{"formula": "amorphous-phase InGaZnO4", "case": "O atom (bonded to 1 Ga and 2 Zn at 1.83 to 1.93 Å), defect-free, quenched sample 6", "xc": "r2SCAN", "remark": "such values missed their lab check; a learned potential made the glass", "quadrupole coupling C_Q of ¹⁷O [MHz]": 2.75, "field-gradient asymmetry η": 0.10}